* Mo4Ag3 in Fmmm: r2SCAN+SOC density of states within about 0.2 eV of the Fermi level 0.729 states/eV per atom
* CaIrGaSn in Cmc21, No. 36: rev-vdW-DF2 density of states within about 0.2 eV of the Fermi level 0.474 states/eV per atom
* Y2RePt3Si4 in P-4m2: r²SCAN density of states within about 0.2 eV of the Fermi level 0.331 states/eV per atom, shear modulus (Hill average) 71.71 GPa, Young's modulus (Hill average) 189.2 GPa, elastic constant C11 280.7 GPa, elastic constant C12 112.1 GPa, elastic constant C13 132.8 GPa
* WCo2Zn in P4/mmm, No. 123, -2.4% biaxial strain in the (001) plane, other dimensions held: rMS-RPBEl density of states within about 0.2 eV of the Fermi level 0.590 states/eV per atom, mean Fermi velocity 4.766 10⁵ m/s, energy relative to the unstrained cell 25.30 meV/atom, mean in-plane stress, positive in tension -13.75 GPa
* Ru3PtNiAl5 in P4mm, No. 99: r²SCAN density of states within about 0.2 eV of the Fermi level 0.380 states/eV per atom, shear modulus (Hill average) 106.3 GPa, Young's modulus (Hill average) 272.3 GPa, elastic constant C11 311.6 GPa, elastic constant C12 171.4 GPa, elastic constant C13 132.8 GPa
* NpSbTe in P4/nmm, No. 129: LDA (VWN) density of states within about 0.2 eV of the Fermi level 2.964 states/eV per atom, spin polarisation near the Fermi level 92.53 %, largest spin moment on one atom 3.605 μB
* MgAu2Al in Fm-3m, No. 225: TM density of states within about 0.2 eV of the Fermi level 0.255 states/eV per atom
* Fe4Al3Ge in P4/mmm, No. 123: AM05 density of states within about 0.2 eV of the Fermi level 1.050 states/eV per atom, spin polarisation near the Fermi level -34.54 %, largest spin moment on one atom 0.634 μB
* monoclinic BaBiO3 in C2/m, -1.5% uniaxial strain along [001]: PBEsol density of states within about 0.2 eV of the Fermi level 0.058 states/eV per atom, energy relative to the unstrained cell 1.737 meV/atom, uniaxial stress, positive in tension -2.249 GPa
* Fe5Co2Pt in R3m: HSE06 density of states within about 0.2 eV of the Fermi level 0.280 states/eV per atom, spin polarisation near the Fermi level -14.63 %, largest spin moment on one atom 3.359 μB
* Sc2MnS in Cmcm, No. 63: PBEsol density of states within about 0.2 eV of the Fermi level 0.969 states/eV per atom
* YAu4Li2 in I4/mmm: r²SCAN density of states within about 0.2 eV of the Fermi level 0.438 states/eV per atom
* TaMoSi2C4 in P3m1, No. 156: HSE06 density of states within about 0.2 eV of the Fermi level 0.299 states/eV per atom
* Hf3CoNi2Si3 in P3m1, No. 156: PBEsol (remark: doubtful: the average over energy may be far from the value at the Fermi level itself, and can even change the other way) density of states within about 0.2 eV of the Fermi level 0.582 states/eV per atom
* Pt7Cu in Fm-3m, No. 225: rSCAN density of states within about 0.2 eV of the Fermi level 1.194 states/eV per atom
* Rh5Ag3 in Pmm2, No. 25: AM05 density of states within about 0.2 eV of the Fermi level 1.462 states/eV per atom